Calculated properties

gas-phase reaction Sn(CH2SiMe3)Cl3 → SnCl3 + CH2SiMe3 by CCSD(T)//PBE0-D3(BJ) -> ΔH_diss(298 K) of the bond 300.4 kJ/mol
gas-phase reaction Nb(nPr)Cl4 → NbCl4 + nPr by ωB97M(2)//PBE0-D3(BJ) (remark: not checked against measurements) -> ΔH_diss(298 K) of the bond 164.5 kJ/mol
the gas-phase reaction Mo(CO)5(NCMe) → Mo(CO)5 + MeCN, NCMe: acetonitrile by ωB97M-V//PBE0-D3(BJ) (remark: this method missed its lab check) -> ΔH_diss(298 K) of the bond 117.8 kJ/mol, ΔG_rxn at 298 K and 1 bar 72 kJ/mol, ΔG_rxn at 500 K and 1 bar 38 kJ/mol, ΔG_rxn at 700 K and 1 bar 5 kJ/mol
gas-phase reaction Sc(vinyl)3 → Sc(vinyl)2 + vinyl by PBE0-D3(BJ) (remark: not checked against measurements) -> ΔH_diss(298 K) of the bond 337.7 kJ/mol, reaction entropy change at 298 K, 1 bar 169 J/(mol K)
the gas-phase reaction Ti(MeCp)H3 → Ti(MeCp)H2 + H by ωB97M-V//PBE0-D3(BJ) (remark: not checked against measurements) -> ΔH_diss(298 K) of the bond 230.3 kJ/mol, ΔG_rxn at 298 K and 1 bar 191 kJ/mol, ΔG_rxn at 500 K and 1 bar 163 kJ/mol, ΔG_rxn at 700 K and 1 bar 135 kJ/mol
gas-phase reaction Fe(CO)5 → Fe(CO)4 + CO by ωB97M(2)//PBE0-D3(BJ) (remark: this method missed its lab check; far from the other functionals; a ground state's spin is unsure) -> ΔH_diss(298 K) of the bond 254.5 kJ/mol
the gas-phase reaction YHCl2 → YCl2 + H by r2SCAN-D4//PBE0-D3(BJ) (remark: not checked against measurements) -> ΔH_diss(298 K) of the bond 286.9 kJ/mol
gas-phase reaction Ir(acac)(C4H6) → Ir(C4H6) + acac, C4H6: butadiene, acac: acetylacetonato by CCSD(T)//PBE0-D3(BJ) (remark: not checked against measurements) -> ΔH_diss(298 K) of the bond 501.2 kJ/mol
gas-phase reaction HfH(OMe)3 → Hf(OMe)3 + H by r2SCAN-D4//PBE0-D3(BJ) (remark: not checked against measurements) -> ΔH_diss(298 K) of the bond 321.8 kJ/mol
gas-phase reaction SiMe2(OMe)2 → SiMe(OMe)2 + Me by CCSD(T)//PBE0-D3(BJ) -> ΔH_diss(298 K) of the bond 398.9 kJ/mol
gas-phase reaction Zr(SiH3)(NMe2)3 → Zr(SiH3)(NMe2)2 + NMe2 by r2SCAN-D4//PBE0-D3(BJ) (remark: not checked against measurements) -> ΔH_diss(298 K) of the bond 369.0 kJ/mol
gas-phase reaction TaCl4(OH) → TaCl4 + OH by ωB97M-V//PBE0-D3(BJ) (remark: not checked against measurements) -> ΔH_diss(298 K) of the bond 411.7 kJ/mol, ΔG_rxn at 298 K and 1 bar 365 kJ/mol, ΔG_rxn at 500 K and 1 bar 335 kJ/mol, ΔG_rxn at 700 K and 1 bar 305 kJ/mol
gas-phase reaction WOCl4(NH3) → WOCl4 + NH3 by r2SCAN-D4//PBE0-D3(BJ) (remark: this method missed its lab check) -> ΔH_diss(298 K) of the bond 88.8 kJ/mol
gas-phase reaction InMe2(hmds) → InMe2 + hmds, hmds: bis(trimethylsilyl)amido by CCSD(T)//PBE0-D3(BJ) (remark: not checked against measurements) -> ΔH_diss(298 K) of the bond 360.8 kJ/mol
the gas-phase reaction LiH → Li + H by r2SCAN-D4//PBE0-D3(BJ) (remark: not checked against measurements) -> ΔH_diss(298 K) of the bond 227.5 kJ/mol
gas-phase reaction CuCp(SMe2) → CuCp + Me2S by CCSD(T)//PBE0-D3(BJ) -> ΔH_diss(298 K) of the bond 173.3 kJ/mol